{"formula": "CsYCdBr6", "sg": "P312", "xc": "r2SCAN+rVV10", "mean electron mass [m_e]": 0.78}